First-principles data

Within rev-vdW-DF2, the reaction SiHCl2* → SiHCl* + Cl* on Si-terminated tetragonal WSi2(112) (remark: this method missed its lab check; the surface itself rearranges) is found to have an activation barrier from the adsorbed reactant of 0.53 eV.

Within rev-vdW-DF2, CH2C(ads) → CH2(ads) + C(ads) on mixed-terminated (Al/Co) CoAl(110) (remark: this method missed its lab check) is found to have an activation barrier from the adsorbed reactant of 1.98 eV.

Within optB88-vdW//rev-vdW-DF2, the reaction Mo(N(CH3)2)2(NH2)* → Mo(N(CH3)2)(NH2)* + N(CH3)2* on Mo/N-terminated β-Mo2N(001) (remark: the same calculation in rev-vdW-DF2 missed its lab check) is found to have an activation barrier from the adsorbed reactant of 0.61 eV.

the reaction Al(N(CH3)2)2(CH3)* → Al(N(CH3)2)2* + CH3* on Al-terminated Al3Ta(110) was studied in optB88-vdW//rev-vdW-DF2 (remark: the same calculation in rev-vdW-DF2 missed its lab check), where its activation barrier from the adsorbed reactant equals 1.18 eV and its energy of the transition state relative to the gas-phase reactant equals -1.72 eV.

the reaction CCHCHC* → 2 CHC* on N/Ti-terminated TiN(100) was studied in rev-vdW-DF2 (remark: this method missed its lab check; a much lower path may exist), where its activation barrier from the adsorbed reactant equals 2.06 eV.

CH3CCH3_ads → CH3CCH2_ads + H_ads on silicon-terminated TiSi2(111) with the C54 structure was studied in r2SCAN+rVV10//rev-vdW-DF2 (remark: the same calculation in rev-vdW-DF2 missed its lab check), where its activation barrier from the adsorbed reactant equals 0.41 eV.

Within rev-vdW-DF2, the reaction SiICH2CHCH2* → CH2CHCH2* + SiI* on Co/Si-terminated CoSi(100) (remark: this method missed its lab check) is found to have an activation barrier from the adsorbed reactant of 0.96 eV.

the reaction SiH3N(C(CH3)(NCH3))(CH3)* → Me-amd* + SiH3* on Sc/Si-terminated ScSi(010) (axes c < a < b) (Me-amd: N,N'-dimethylacetamidinate) was studied in rev-vdW-DF2 (remark: this method missed its lab check; it probably has a faster way to split), where its activation barrier from the adsorbed reactant equals 0.16 eV and its energy of the transition state relative to the gas-phase reactant equals -2.20 eV.